{"compound": "Si(111) terminated with one H per outermost Si atom", "system": "etch step (*Si)3SiF + HCl(g) → (*Si)2SiClF + *SiH (HCl breaking the Si-Si back bond), 1.15 nm² supercell", "method": "transition-state theory on rev-vdW-DF2//r2SCAN+rVV10", "remark": "r2SCAN+rVV10 missed its lab check on barriers", "log10(rate/s⁻¹) per free site, from the gas at 1 Torr and 25 °C": -21.6, "log10(rate/s⁻¹) per free site, from the gas at 1 Torr and 250 °C": -11.1, "log10(rate/s⁻¹) per free site, from the gas at 1 Torr and 600 °C": -5.3, "log10 of the first-order rate constant in s⁻¹ for reaction of the adsorbed reactant at 25 °C": -15.4, "log10 of the first-order rate constant in s⁻¹ for reaction of the adsorbed reactant at 250 °C": -3.7}
{"compound": "(2×1) phase of H-covered Si(001)", "system": "reaction SiHCl3(g) + H* → SiHCl2* + HCl(g) (exchange with a surface group; the two bonds swap partners) at a surface Ge atom next to Ge, 2.36 nm² supercell", "method": "transition-state theory on r2SCAN+rVV10", "remark": "not checked against measurements", "log10(rate/s⁻¹) per free site from the gas at 1 Torr, 400 °C": -9.5, "log10(rate/s⁻¹) per free site from the gas at 1 Torr, 600 °C": -6.7, "log10(rate/s⁻¹) per free site from the gas at 1 Torr, 800 °C": -4.9, "log10(rate/s⁻¹) per free site from the gas at 1 Torr, 1000 °C": -3.7, "log₁₀ of the first-order rate constant for reaction from the adsorbed state, in s⁻¹, at 400 °C": -0.3, "log₁₀ of the first-order rate constant for reaction from the adsorbed state, in s⁻¹, at 600 °C": 2.7}
{"compound": "amorphous SiO2 with 4.1 OH per nm²", "system": "etch step (*O)3Si(OH) + HBr(g) → (*O)3SiBr + H2O(g) (HBr replacing OH), at a site where one Si atom starts bonded to O at 1.59, O at 1.61, O at 1.64, O at 1.65 Å, 1.45 nm² cell", "method": "transition-state theory on rev-vdW-DF2//r2SCAN+rVV10", "remark": "r2SCAN+rVV10 missed its lab check on barriers; a lower path may exist; one patch of a glass that a learned potential made; one site of one small amorphous model; the surface is metastable, as it has a lower form", "log10(rate/s⁻¹) per free site, from the gas at 1 Torr and 25 °C": -15.8, "log10(rate/s⁻¹) per free site, from the gas at 1 Torr and 250 °C": -7.9, "log10(rate/s⁻¹) per free site, from the gas at 1 Torr and 600 °C": -3.5, "log10 of the first-order rate constant in s⁻¹ for reaction of the adsorbed reactant at 25 °C": -12.5, "log10 of the first-order rate constant in s⁻¹ for reaction of the adsorbed reactant at 250 °C": -1.6, "log10 of the first-order rate constant in s⁻¹ for reaction of the adsorbed reactant at 600 °C": 4.3}
{"compound": "AlN(10-10) with Al-NH2 and N-H surface groups, one on each top Al and N atom", "system": "reaction N-AlEt2* + NH3 → N-AlEt(NH2)* + C2H6 (co-reactant's ligand exchange; following N-H* + AlEt3 → N-AlEt2* + C2H6; the grafted Al is bonded to one N and one NH2 of the surface), 0.93 nm² supercell", "method": "transition-state theory on ωB97M-V//r2SCAN+rVV10", "remark": "r2SCAN+rVV10 missed its lab check on barriers; a higher saddle may lie on the way", "log10(rate/s⁻¹) per free site from the gas at 1 Torr, 100 °C": -13.2, "log10(rate/s⁻¹) per free site from the gas at 1 Torr, 200 °C": -9.9, "log10(rate/s⁻¹) per free site from the gas at 1 Torr, 300 °C": -7.8, "log10(rate/s⁻¹) per free site from the gas at 1 Torr, 400 °C": -6.3, "log₁₀ of the first-order rate constant for reaction from the adsorbed state, in s⁻¹, at 100 °C": -8.0, "log₁₀ of the first-order rate constant for reaction from the adsorbed state, in s⁻¹, at 200 °C": -3.8}
{"compound": "Ge(100)-(2×1), with one H on each dimer atom", "system": "etch step (*Ge)2(*GeH)GeH + HBr(g) → (*Ge)2(*GeH)GeBr + H2(g) (HBr replacing H), 1.28 nm² cell", "method": "transition-state theory on rev-vdW-DF2//r2SCAN+rVV10", "remark": "r2SCAN+rVV10 missed its lab check on barriers; a lower path may exist", "log10(r/s⁻¹) for barrier crossing per vacant site from the gas at 1 Torr and 25 °C": -8.9, "log10(r/s⁻¹) for barrier crossing per vacant site from the gas at 1 Torr and 250 °C": -3.6, "log10(r/s⁻¹) for barrier crossing per vacant site from the gas at 1 Torr and 600 °C": -0.6, "base-10 logarithm of the first-order rate constant in s⁻¹ for reaction of the adsorbed reactant at 25 °C": -2.5, "base-10 logarithm of the first-order rate constant in s⁻¹ for reaction of the adsorbed reactant at 250 °C": 4.0}